DFT results

r2SCAN meta-GGA run on Sc6Cu2O (P21/c), (010) surface finished: surface formation energy = 1.50 J/m^2
r2SCAN meta-GGA run on La3Ru8B6 (Fmmm), (011) surface finished: surface formation energy = 1.91 J/m^2
r2SCAN meta-GGA run on Mg7Ag2 (P-3m1), (01-12) surface finished: surface formation energy = 0.83 J/m^2
r2SCAN+rVV10 run on Be2Sn2AsP3 (No. 5), (30-1) facet finished: surface formation energy = 1.14 J/m^2
r2SCAN meta-GGA run on ordered Zr0.5Ti0.5As (No. 186), (20-21) facet finished: surface formation energy = 1.25 J/m^2
r2SCAN meta-GGA run on Pt12Si5 (No. 87), (112) facet finished: surface formation energy = 1.41 J/m^2
r2SCAN meta-GGA run on Ba4Nb2O9 (No. 150), (01-11) facet finished: surface formation energy = 0.84 J/m^2
r2SCAN meta-GGA run on Ba4LaO5 (No. 79), (100) facet finished: surface formation energy = 0.52 J/m^2
r2SCAN+rVV10 run on AlSiCN (No. 31), (100) facet finished: surface formation energy = 2.81 J/m^2
r2SCAN+rVV10 run on ordered AlSb0.75As0.25 (No. 215), (110) facet finished: surface formation energy = 0.78 J/m^2
r2SCAN meta-GGA run on Sr4Zr3O10 (No. 42), (111) facet finished: surface formation energy = 1.13 J/m^2
r2SCAN meta-GGA run on ScCd8Al7Sb8Te8 (P1), (011) surface (remark: may be polar) finished: surface formation energy = 0.52 J/m^2
r2SCAN meta-GGA run on CsHg2Bi (Pnma), (101) surface (remark: perhaps lowered by a distortion) finished: surface formation energy = 0.18 J/m^2
r2SCAN meta-GGA run on Sc4Ir3Zn (I4/mmm), (114) surface finished: surface formation energy = 1.66 J/m^2
r2SCAN+rVV10 run on CsSbI4 (No. 15), (11-1) facet finished: surface formation energy = 0.18 J/m^2
r2SCAN meta-GGA run on Cu2PS4 (I-4), (123) surface finished: surface formation energy = 0.43 J/m^2
r2SCAN meta-GGA run on YCoC2 (No. 38), (211) facet, spin-restricted finished: surface formation energy = 1.90 J/m^2
r2SCAN+rVV10 run on SrBi2 (Cmcm), (131) surface finished: surface formation energy = 0.58 J/m^2
r2SCAN meta-GGA run on V8Cr (No. 139), (110) facet finished: surface formation energy = 2.53 J/m^2
r2SCAN meta-GGA run on C15 ScAl2, (311) facet finished: surface formation energy = 1.48 J/m^2
r2SCAN meta-GGA run on Ag2In2SiS6 (No. 9), (010) facet finished: surface formation energy = 0.39 J/m^2
r2SCAN meta-GGA run on GdAl4 (No. 74), (013) facet finished: surface formation energy = 1.17 J/m^2
r2SCAN meta-GGA run on Cu3Ru4O12 (Im-3), (100) surface finished: surface formation energy = 1.41 J/m^2
r2SCAN meta-GGA run on Sc2TeO6 (No. 150), (10-11) facet finished: surface formation energy = 1.38 J/m^2